Simulation summary

Compound, Case, Theory, Remark, Result
"amorphous SiO2 with a methylated surface, used as a model of SiOCH, having 2.8 Si-CH3 and 1.4 OH per square nanometer", "full inhibitor layer of phenol (bound by phenol → C6H5O* + H*, opening a bond of the surface), 3.4 molecules per nm² in a 1.45 nm² surface cell", optB88-vdW//r2SCAN+rVV10, r2SCAN+rVV10 missed its lab check on layers' densities and losses; one patch of a glass that a learned potential made; the slab may have a lower form; this layer may not form, average ΔE of reaction per molecule -0.96 eV
bare Mo(110), "full inhibitor layer of pyridine (bound by pyridine → C5H4N* + ½ H2), 1.54 nm² cell, 4.6 molecules per nm²", r2SCAN+rVV10, this method missed its lab check on layers' densities and losses, average ΔE of reaction per molecule -1.91 eV; reaction energy for re-adsorption of the most weakly bound molecule -1.05 eV
"disordered RuO2 layer on Ru(0001), with 3.8 OH per nm² (a model of ruthenium's native oxide)", "full inhibitor layer of butanethiol (bound by BuSH + OH* → C4H9S* + H2O), 1.57 nm² cell, 3.8 molecules per nm²", r2SCAN+rVV10, this method missed its lab check on layers' densities and losses; its electronic state is in doubt; one patch of a glass that a learned potential made; sensitive to the site, average ΔE of reaction per molecule -1.26 eV; reaction energy for re-adsorption of the most weakly bound molecule -0.87 eV
clean Ru(0001), "full inhibitor layer of butanal (bound by butanal → C4H7O* + ½ H2), 3.8 molecules per nm² in a 1.57 nm² surface cell", rev-vdW-DF2//r2SCAN+rVV10, r2SCAN+rVV10 missed its lab check on layers' densities and losses, average ΔE of reaction per molecule -1.18 eV; reaction energy for re-adsorption of the most weakly bound molecule -0.95 eV
bare Cu(111), "full inhibitor layer of phenylphosphonic acid (bound by PhPO3H2 → PC6H6O3* + ½ H2), 1.48 nm² cell, 4.7 molecules per nm²", optB88-vdW//r2SCAN+rVV10, r2SCAN+rVV10 missed its lab check on layers' densities and losses, average ΔE of reaction per molecule -1.66 eV; reaction energy for re-adsorption of the most weakly bound molecule -1.50 eV
amorphous TiO2 film surface with an areal OH density of 4.1/nm², "full inhibitor layer of bis(dimethylamino)dimethylsilane (bound by SiMe2(NMe2)2 + H* → SiC4H12N* + C2H7N), 2.0 molecules per nm² in a 1.46 nm² surface cell", rev-vdW-DF2//r2SCAN+rVV10, r2SCAN+rVV10 missed its lab check on layers' densities and losses; one patch of a glass that a learned potential made, average ΔE of reaction per molecule -1.17 eV; reaction energy for re-adsorption of the most weakly bound molecule -1.04 eV
amorphous Al2O3 film surface with an areal OH density of 7.2/nm², "full inhibitor layer of bis(dimethylamino)dimethylsilane (bound by SiMe2(NMe2)2 + H* → SiC4H12N* + C2H7N), 1.8 molecules per nm² in a 1.11 nm² surface cell", ωB97M-V//r2SCAN+rVV10, r2SCAN+rVV10 missed its lab check on layers' densities and losses; one patch of a glass that a learned potential made; the full layer is bonded otherwise than a lone molecule; the slab has a lower form, average ΔE of reaction per molecule -1.36 eV; reaction energy for re-adsorption of the most weakly bound molecule -1.36 eV
clean W(110), "full inhibitor layer of trichloro(propyl)silane (bound by Si(nPr)Cl3 → SiC3H7* + 3 Cl*), 1.3 molecules per nm² in a 1.48 nm² surface cell", r2SCAN+rVV10, this method missed its lab check on layers' densities and losses, average ΔE of reaction per molecule -5.35 eV; reaction energy for re-adsorption of the most weakly bound molecule -5.39 eV
clean TiN(100), "full inhibitor layer of butyl(dimethylamino)dimethylsilane (bound by SiMe2(nBu)(NMe2) → SiC8H20N* + ½ H2), 1.7 molecules per nm² in a 1.78 nm² surface cell", RPBE//r2SCAN+rVV10, r2SCAN+rVV10 missed its lab check on layers' densities and losses; this layer may not form, average ΔE of reaction per molecule 1.48 eV; reaction energy for re-adsorption of the most weakly bound molecule 2.01 eV
amorphous HfO2 film surface with an areal OH density of 6.7/nm², "full inhibitor layer of aniline (bound by aniline + OH* → C6H6N* + H2O), 4.2 molecules per nm² in a 1.19 nm² surface cell", rev-vdW-DF2//r2SCAN+rVV10, r2SCAN+rVV10 missed its lab check on layers' densities and losses; one patch of a glass that a learned potential made; the full layer is unfavourable at 200 °C and 100 Pa, average ΔE of reaction per molecule 0.41 eV; reaction energy for re-adsorption of the most weakly bound molecule 0.74 eV
(2×1)-reconstructed Si(100) with each dimer capped by one NH2 and one H (NH2 groups all on the same side of the row), "full inhibitor layer of aniline (bound by aniline → C6H6N* + H*, opening a bond of the surface), 2.5 molecules per nm² in a 1.18 nm² surface cell", rev-vdW-DF2//r2SCAN+rVV10, r2SCAN+rVV10 missed its lab check on layers' densities and losses; this layer may not form, average ΔE of reaction per molecule -0.64 eV; reaction energy for re-adsorption of the most weakly bound molecule -0.66 eV
"bare (010) surface plane of NiSi (Pnma indexing, shortest cell edge along b)", "full inhibitor layer of aniline (bound by aniline → C6H6N* + H*), 2.7 molecules per nm² in a 1.13 nm² surface cell", RPBE//r2SCAN+rVV10, r2SCAN+rVV10 missed its lab check on layers' densities and losses; the slab has a lower form, average ΔE of reaction per molecule 0.07 eV; reaction energy for re-adsorption of the most weakly bound molecule 0.88 eV
"amorphous Si3N4 film surface with NH2 and NH site densities of 4.3 and 4.3 nm⁻², respectively", "full inhibitor layer of methanesulfonic acid (bound by MeSO3H + NH2* → CH3SO3* + NH3), 3.4 molecules per nm² in a 1.16 nm² surface cell", r2SCAN+rVV10, this method missed its lab check on layers' densities and losses; one patch of a glass that a learned potential made; the slab has a lower form, average ΔE of reaction per molecule -0.96 eV; reaction energy for re-adsorption of the most weakly bound molecule -0.85 eV